Calculated properties

AuAl2S3I [Cm] / optB88-vdW / calculated electronic band gap 1.48 eV
InAgMgTe<sub>3</sub> [#8] / optPBE-vdW (remark: without LO-TO splitting) / ω<sub>max</sub>(Γ) 248 1/cm
ordered BeGeP<sub>0.5</sub>As<sub>0.5</sub>Bi [#1] / HSE06 hybrid DFT / calculated electronic band gap 0.51 eV
HfNb<sub>2</sub>TaN<sub>4</sub> [#25] / HSE06 hybrid DFT / calculated electronic band gap 0.00 eV
CuCo<sub>2</sub>Ti<sub>3</sub> [#123] / DFT (PBEsol) / lowest q = 0 optical phonon frequency ν<sub>opt</sub> (minus sign if imaginary) 81.86 1/cm
Zn<sub>2</sub>Ti [#189] / SevenNet-0 (machine-learned potential) / incompressibility 105 GPa
orthorhombic SiS<sub>2</sub> [#72] / HSE06+D3(BJ) / calculated electronic band gap 3.87 eV
KLa2NbO6 [C2/m], +3% biaxial strain in the (010) plane / r2SCAN+D3(BJ) / calculated direct band gap 4.105 eV
CuAu4Sn [C2/m] / r2SCAN meta-GGA / formation enthalpy -0.01 eV per atom
InAu [#11] / r2SCAN meta-GGA / N(E) within ~0.2 eV of E<sub>F</sub> 0.281 states/eV per atom / mean carrier speed at the Fermi energy 11.66 10⁵ m/s
AgRbBr<sub>2</sub> [#166] / PET-OMat-S (machine-learned potential) / formation enthalpy -1.11 eV per atom
SbS<sub>2</sub> [#4] / r2SCAN+D3(BJ) / density 4.289 g/cm3 / mean nearest-neighbour (NN) spacing 2.317 Å / lattice parameter along the a axis 7.208 Å / b-axis lattice constant 10.33 Å / cell parameter along the c axis 8.058 Å / conventional-cell β 106.3 degrees